DFT results

## trigonal La3Al4Si6 (P-3m1)
DFT (r2SCAN) results
ρλ figure of merit along the worst transport axis: 176 ×10⁻¹⁶ Ω m²

## orthorhombic SrNi2B2 (Cmcm)
DFT (r2SCAN) results
ρλ figure of merit along the worst transport axis: 124 ×10⁻¹⁶ Ω m²

## CuNiS2 (Pmn21)
DFT (r2SCAN) results
ρλ figure of merit along the worst transport axis: 54.0 ×10⁻¹⁶ Ω m²

## orthorhombic Rh2TaGe (Cmcm)
DFT (r2SCAN) results
ρλ figure of merit along the worst transport axis: 46.5 ×10⁻¹⁶ Ω m²